First-principles data

At the rev-vdW-DF2//r2SCAN+rVV10 level, F adsorbed on clean NiAl(110), coverage 1.1 nm⁻² (0.92 nm^2 surface supercell) (remark: r2SCAN+rVV10 missed its lab check on level shifts) shows a work function of 5.37 eV and a change in work function from the unmodified surface of 0.48 eV. At the ωB97M-V//PBE0-D3(BJ) level, the gas-phase reaction TiCp(NMe2)3 + H2 → TiH(NMe2)3 + CpH (remark: not checked against measurements) shows a reaction enthalpy at 298 K of 134.9 kJ/mol, a Gibbs energy of reaction at 298 K and 1 bar of 114 kJ/mol, a Gibbs energy of reaction at 500 K and 1 bar of 101 kJ/mol and a Gibbs energy of reaction at 700 K and 1 bar of 88 kJ/mol.